Calculated properties

C15 CaIr2, v_Ca^×, 24-atom cell, Ca-rich
functional: DFT-PBE
remark: doubtful: it includes the strain energy of another functional's geometry
defect formation energy: 3.49 eV

AgP2SbSe6 (C2), two-dimensional (2D) nanosheet, 2 layers
functional: HSE06@PBE
computed band gap Eg: 1.90 eV

TiO2 (C2221), v_Ti^×, 36-atom cell
functional: DFT-r2SCAN
computed largest gap near EF: 1.457 eV
computed HOMO-LUMO gap: 0.926 eV
expt.: undoped TiO2 (phase not stated): band gap = 3.1 eV (approximate)

ordered In0.5Ga0.5Se (R3m), two-dimensional (2D) nanosheet, 1 layer
functional: PBE+D3(BJ)
conduction-band effective mass: 0.16 m₀